We ran ωB97X-D3(BJ) on gaseous Hf(NMe2)3(OSiH3) (name: tris(dimethylamido)(siloxo)hafnium) and found that its hafnium–nitrogen distance (centre to ligand) is 2.034 Å, its r(Hf-O) is 1.985 Å, its N–Hf–N angle is 108 ° and its θ(N–Hf–O) is 111 °.

When the reactant complex of the gas-phase ligand exchange Hf(N(CH3)2)4 + Al(CH3)2Cl → Hf(N(CH3)2)3Cl + Al(N(CH3)2)(CH3)2 (calculated as a singlet) is calculated with ωB97X-D3(BJ), the Hf-N bond length (bond that breaks during the reaction) is 2.25 Å, the Hf-N Mayer bond order (bond broken by the reaction) is 0.58, the Al-Cl bond length (bond that breaks during the reaction) is 2.16 Å, the Al-Cl Mayer bond order (bond broken by the reaction) is 1.00, the hafnium–chlorine distance for the bond that the reaction forms is 3.82 Å and the MBO of the Hf–Cl bond that forms in the reaction is 0.07.